Within DFT-HSE06, Rb2Mn3Se4 (C222, No. 21) is found to have a calculated least direct gap of 2.97 eV.